Computed values

With transition-state theory on rev-vdW-DF2//r2SCAN+rVV10, we obtain for AlCl3 adsorbed on a full inhibitor layer of aniline (bound by aniline → C6H6N* + ½ H2; 2.7 per nm²), less one molecule per cell, on W(110) (clean surface) (surface cell area 1.48 nm², p = 10 Pa) (remark: not checked against measurements; with estimated vibrations) a log10(equilibrium coverage) of the molecularly adsorbed species at 250 °C, as a fraction of sites and with reactions neglected of 0.0.

With transition-state theory on rev-vdW-DF2//r2SCAN+rVV10, we obtain for (cyclopentadienyl)tris(dimethylamido)hafnium adsorbed on a full inhibitor layer of (dimethylamino)dimethyl(octyl)silane (bound by SiMe2(nOct)(NMe2) → SiC12H28N* + ½ H2; 1.3 per nm²) on Cu(111) (clean surface) (surface cell area 1.48 nm², p = 10 Pa) (remark: not checked against measurements; with estimated vibrations) a log10(equilibrium coverage) of the molecularly adsorbed species at 250 °C, as a fraction of sites and with reactions neglected of -9.6.

With transition-state theory on HSE06-D3(BJ)//r2SCAN+rVV10, we obtain for bis(ethylcyclopentadienyl)ruthenium adsorbed on β-Si3N4(0001) with 6.0 Si-H/nm² and 6.0 NH/nm² (surface cell area 1.50 nm², p = 10 Pa) (remark: not checked against measurements) a log10(equilibrium coverage) of the molecularly adsorbed species at 250 °C, as a fraction of sites and with reactions neglected of -5.3.

With transition-state theory on rev-vdW-DF2//r2SCAN+rVV10, we obtain for MoOF4 adsorbed on a full inhibitor layer of acetylacetone (enol) (bound by Hacac + OH* → C5H7O2* + H2O; 3.6 per nm²), less one molecule per cell, on amorphous Al2O3 with 7.2×10¹⁴ OH/cm² (surface cell area 1.11 nm², p = 10 Pa) (remark: not checked against measurements; one patch of a glass that a learned potential made; the slab has a lower form; with estimated vibrations) a log10(equilibrium coverage) of the molecularly adsorbed species at 400 °C, as a fraction of sites and with reactions neglected of -6.7.